Computed values

wurtzite ZnO (#186), Ir(Zn), charge +1, spin 1, about Cs symmetry, nucleus: Zn with 4 O at 1.96 to 1.99 Å, 3.19 Å from the atom with the most spin, mean of 2 alike by DD-PBE0 on HSE06 geometries → ⁶⁷Zn quadrupolar coupling constant CQ 8.09 MHz, ∫(ρ↑ − ρ↓) dV over the atom's Voronoi cell 0.010 electrons
[Bi(H3SiO4)(OH)(H2O)5]⁺(aq), pentagonal bipyramidal, singlet, ligand bound by 1 O, protonated at O ×3; ligand, in any protonation state: silicate by B3LYP-D4/C-PCM with 12 explicit outer waters → ⟨r(Bi–O_lig)⟩ 2.183 angstrom, average Bi–O distance to the hydroxo ligands 2.194 angstrom, d_avg(Bi–OH₂) 2.651 angstrom, total number of HBs donated to the outer solvating waters 9, number of H-bonds accepted from outer-shell waters 6
SiO2(101) (α-cristobalite, 4.9 single silanols/nm²), gain peak (mostly the antisymmetric C-H stretch of CH3 bonded to N; the higher in wavenumber of 2 such) in the infrared difference spectrum (after less before, reacting groups only, field normal to the surface, 20 cm-1 line width) of the step Zr-O-H* + Hf(NMe2)4 → Zr-O-Hf(NMe2)3* + HNMe2 (earlier: ZrCl4 binds at O-H and loses Cl as HCl, then H2O replaces the grafted group's Cl with OH, releasing HCl (three times)), supercell cross-section 1.6 nm² by r²SCAN+rVV10 (remark: not checked against measurements; the product may have lower forms) → IR intensity increase ΔI per cell, as one line of the same peak height 17 km/mol
wurtzite AlN (P63mc), Be on Al's site next to Y on Al's site, charge 0, spin 1/2, about C1 symmetry, nucleus: N with 1 Be at 1.83 Å, 2 Al at 1.92 to 1.94 Å and 1 Y at 2.19 Å, with the most spin by DD-PBE0 on HSE06 geometries → ¹⁴N isotropic hyperfine coupling constant 33.4 MHz, ¹⁴N dipolar HFCC A_dip (A∥ = A_iso + 2A_dip) 32.5 MHz, CQ(¹⁴N) 4.67 MHz, ∫(ρ↑ − ρ↓) dV over the atom's Voronoi cell 0.683 electrons
monoclinic ZrO2 (P21/c), Ga on Zr's site, charge 0, spin 1/2, about C1 symmetry, nucleus: O with 1 Ga at 1.91 Å and 2 Zr at 2.03 to 2.15 Å, 2.74 Å from the atom with the most spin by DFT-HSE06 (remark: a lower, rearranged state exists) → oxygen-17 hyperfine interaction tensor eigenvalue closest to zero -0.04 MHz, ¹⁷O A-tensor eigenvalue of intermediate magnitude 0.16 MHz, ¹⁷O HFC principal value Aii (greatest in magnitude) -10.6 MHz, core spin-polarisation contribution to A_iso(¹⁷O) 2.65 MHz
bare amorphous HfO2, ligand transfer O* + CF4 → O-CF3* + F*, which hands F to a top Hf atom (originally bonded to 5 O), 1.19 nm² cell by HSE06-D3(BJ)//r²SCAN+rVV10 (remark: not checked against measurements; one patch of a glass that a learned potential made) → adsorption energy of the unreacted molecule (negative = exothermic) -0.34 eV, reaction energy with the separated reactants as the zero of energy -2.02 eV, energy of reaction at the most stable site found, referenced to the separated reactants -2.88 eV
amorphous phase of In-Ga-Zn-O with 1:2:1 cation stoichiometry, O atom (bonded to 3 In and 1 Zn; 3.31 Å from the defect) at an O vacancy holding one H (charge +1; as H on metal; the missing O was bonded to 1 In and 2 Zn; nearest metals Zn at 1.9 Å, In at 1.9 Å, Zn at 1.9 Å, Ga at 3.5 Å and Ga at 3.7 Å) by HSE06 on r²SCAN geometries (remark: such values missed their lab check; a learned potential made the glass; includes a lasting rearrangement of the glass) → ¹⁷O quadrupolar coupling constant C_Q 2.16 MHz
HfZrO4 (#7), Mg(Hf)–Sr(Hf), polar orthorhombic phase, Hf and Zr in alternate (001) planes, charge -1, spin 1/2, about C1 symmetry, nucleus: Hf with 7 O at 2.05 to 2.27 Å, 4.56 Å from the atom with the most spin by DFT-HSE06 (remark: this charge is never the stable one; the isotropic part lacks core polarization) → ¹⁷⁷Hf principal hyperfine coupling constant (smallest in magnitude) 0.43 MHz, ¹⁷⁷Hf A-tensor eigenvalue of intermediate magnitude 0.45 MHz, ¹⁷⁷Hf HFC principal value Aii (greatest in magnitude) 1.04 MHz
gaseous CH2CCHNCH2, N2 bath gas at 100 Pa, reactant at 10 Pa by unimolecular rate theory on CCSD(T)//PBE0-D3(BJ) (remark: the same calculation in ωB97M-V missed its lab check on main-group rates; faster routes may be missing) → log k upper limit (base 10, k in s⁻¹) for total one-step unimolecular decomposition at 100 °C -18.3, log k upper limit (base 10, k in s⁻¹) for total one-step unimolecular decomposition at 200 °C -10.7, log k upper limit (base 10, k in s⁻¹) for total one-step unimolecular decomposition at 300 °C -6.0, log k upper limit (base 10, k in s⁻¹) for total one-step unimolecular decomposition at 400 °C -2.8, T(k_tot,upper = 0.01 s⁻¹) for one-step unimolecular decomposition 435 °C
amorphous SiOC (9 at.% C, no H, modeled as Si42C10O64), reaction Si-O + H2S → Si-SH + H-O of one molecule with one Si-O bond, at a representative 1.67 Å bond without the molecule present, the attacked Si binds 3 O and 1 C and the leaving O binds 2 Si at 131° to the bond by r²SCAN+rVV10 (remark: the glass is a bond-switching model) → Bader charge on the attacked Si atom 3.09 e, Bader charge q(O) of the leaving atom -1.62 e
amorphous phase of In-Ga-Zn-O with 3:2:1 cation stoichiometry, O atom (bonded to 3 In and 1 Zn; 3.08 Å from the defect) at an O vacancy (charge +2; the missing O was bonded to 2 In, 1 Ga and 1 Zn; nearest metals In at 2.4 Å, In at 2.5 Å, Ga at 2.6 Å, Zn at 2.9 Å and Zn at 3.0 Å) by DFT-r2SCAN (remark: not checked against measurements; a learned potential made the glass; without the cell's charged background, about 0.2 eV higher per unit of positive charge; with the core hole its sign may differ) → ΔEB(O 1s, initial state) with respect to the pristine-film O average 0.07 eV, ΔEB(O 1s, initial state) with respect to the same site in the defect-free cell -0.03 eV
cubic BAs (F-43m), As on B's site next to C on As's site, charge -1, C3v symmetry by DFT-r2SCAN (remark: the cell may be too small; may depend on the cell's size and k-points) → interatomic distance d_C–B from the defect C, averaged over 3 adjacent B atoms 1.644 angstrom, net spin magnetic moment 0 Bohr magnetons
interstitial H near the interface of Al2O3 on Si(001), 0.0 Å into the amorphous Al2O3 from interface 2, the lower (001) face of Si against Al2O3, bonded to 1 Si at charge +1, bonded to 1 Si at charge -1 by DFT-HSE06 (remark: one site in one model) → total spin magnetic moment (q = +1) 0.00 Bohr magnetons, d(H–Si), shortest bond of the H atom, q = +1 1.484 angstrom, partial charge of the hydrogen atom from intrinsic atomic orbitals, charge state +1 -0.06 e
MgO (Fm-3m), Hg on Mg's site, net spin 2 μB at charge +2 and 1 μB at charge +1 by HISS (remark: such barriers missed their lab check, and real ones can be far lower) → classical h⁺ capture barrier (CCD curve crossing, q_initial = +1) 0.01 eV, ΔEb for h⁺ capture (Marcus), initial charge state +1 0.01 eV
amorphous In2O3, O atom (bonded to 3 In; 2.44 Å from the defect) at an O vacancy (charge +2; the missing O was bonded to 3 In; nearest metals In at 2.1 Å, In at 2.2 Å, In at 2.4 Å, In at 2.8 Å and In at 3.3 Å) by HSE06 on r²SCAN geometries (remark: such values missed their lab check; a learned potential made the glass) → ¹⁷O quadrupolar coupling constant C_Q 6.02 MHz
H adatom on Ru(10-15) precovered with 8.9 H atoms per nm², cell cross-section 1.69 nm^2 by rev-vdW-DF2 (remark: this method missed its lab check on clean surfaces) → formation energy with H2(g) as the reference state -0.48 eV
Si0.5Ge0.5(100)-p(2×2) (clean, asymmetric-dimer model), Cl atom (bonded to Ta, and to Si of the surface) of intact adsorbed TaCl5, surface coverage 0.82 nm⁻² by HSE06 ΔSCF on r²SCAN+rVV10 geometries (remark: not checked against measurements; one random arrangement of the alloy; partly dissociated, with a bond stretched by over 18%) → Cl 2p3/2 binding energy shift with respect to the mean Cl bonded to Ta in the free TaCl5 molecule (5 atoms) -1.79 eV
gas-phase dissociative electron attachment e⁻ + LaCl2(OtBu) → LaCl2 + OtBu⁻ by CCSD(T)//ωB97X-D3(BJ) (remark: not checked against measurements) → 0 K thermochemical limit for the reaction 3.34 eV
B on Si's site with added H near the interface of nitrided SiO2 on 4H-SiC(11-20), site 1.9 Å into 4H-SiC from slab interface 1 by DFT-r2SCAN (remark: one site in one model; one charge is only metastable; its depth differs with its charge; the same calculation in HSE06 missed its lab check) → ε(0/-2) − E_VBM, 4H-SiC 3.19 eV, ε(-1/-2) − E_VBM, 4H-SiC 3.23 eV
protolytic elimination of CH4 from B(CH3)3 + CH3CH2OH to form B(CH3)2(OCH2CH3) in the gas phase by CCSD(T)//ωB97X-D3(BJ) (remark: the same calculation in ωB97M-V missed its lab check on activation energies) → ΔH‡ (298 K, singlet path, vs. separated reactants) 77.7 kJ/mol
beta-Ga2O3 (C2/m), Bi on Ga's site, charge +1, spin 1/2, on the Ga site with 6 O at a mean 2.00 Å, about Cs symmetry, nucleus: Ga with 6 O at 1.93 to 2.09 Å, 5.52 Å from the atom with the most spin, mean of 2 alike by PBEsol on HSE06 geometries (remark: the isotropic part lacks core polarization) → A_iso(⁶⁹Ga) 27.4 MHz, dipolar hyperfine coupling T(⁶⁹Ga) (A∥ = A_iso + 2T) 0.15 MHz
W-for-Si substitution at the Σ5 (310)[001] STGB of fluorite CoSi2, one impurity atom per 0.89 nm² by DFT-PBEsol (remark: not checked against measurements; the fracture surfaces are metastable) → Rice-Wang change in work of separation per solute atom, solute left in its as-cleaved position (negative if embrittling) 0.92 eV
bare (0001) face of beta-Si3N4, surface Si atom (bonded to 3 N, and to N of the adsorbate; 0.3 Å below the adsorbate-free surface's top heavy atom; one of 3 alike) beside intact adsorbed Ti(NMe2)4, surface coverage 0.67 nm⁻² by r²SCAN+rVV10 (remark: the surface is metastable, as it has a lower form; at best metastable, as a reacted form is lower) → shortest Si–N bond length 1.63 angstrom, longest Si–N bond length 1.82 angstrom, Si(surface)-N(adsorbate) bond distance 1.86 angstrom
diamond(111), with one H on each top C atom, after replacing 1.1 H per nm² by Cl, 0.88 nm^2 surface supercell by r²SCAN+rVV10 → mean Bader charge per added chlorine atom bonded to 1 C -0.35 e, average Cl–C bond length of added Cl bonded to 1 C 1.875 angstrom